DFT results

MACE-MPA-0 (machine-learned potential) gives AlLuOY2 (P4/mmm) (under 15 GPa) (remark: without LO-TO splitting) a highest zone-center phonon of 486 cm-1.
rVV10 gives A15 PtTi3 (under 4.5 GPa) (remark: without LO-TO splitting) a highest zone-center phonon of 323 cm-1.
SevenNet-0 (machine-learned potential) predicts that Mg4ZnGa (P4/mmm) (remark: without LO-TO splitting) has a highest zone-center phonon of 200 cm-1.
r²SCAN+rVV10 gives Pb2S2SeSn2Te (Pm) ([100] axis strained uniaxially by +2.4%) (remark: without LO-TO splitting) a highest zone-center phonon of 268 cm-1.
PET-OMAD-S (machine-learned potential) predicts that GeHf (Fm-3m) (remark: without LO-TO splitting) has a highest zone-center phonon of 228 cm-1.
GGA-PBEsol predicts that AlGaN2 (Cm) ([100] axis strained uniaxially by +2.25%) (remark: without LO-TO splitting) has a highest zone-center phonon of 690 cm-1.
r²SCAN gives PRuTa (F-43m) (remark: without LO-TO splitting) a highest zone-center phonon of 286 cm-1.
rVV10 predicts that Bi2GeSe4 (R-3m) (under 1 GPa) (remark: without LO-TO splitting) has a highest zone-center phonon of 176 cm-1.